First-principles data

| Compound | Case | Theory | Remark | TS energy relative to separated reactants [eV] | ΔE‡ shift of the TS level by the inhibitor (inhibited − uninhibited, best site on each) [eV] |
|---|---|---|---|---|---|
| clean (0001) facet of Co | reaction CoCp2 → Co(C5H5)* + C5H5* (CoCp2 = bis(cyclopentadienyl)cobalt) at a full inhibitor layer of butanethiol (bound by BuSH → C4H9S* + ½ H2; 6.1 per nm²), cell footprint 1.47 nm² | rev-vdW-DF2//r²SCAN+rVV10 | not checked against measurements; a surface atom is drawn up, over an unknown barrier; from a constrained structure, not a true saddle | 4.64 | 5.50 |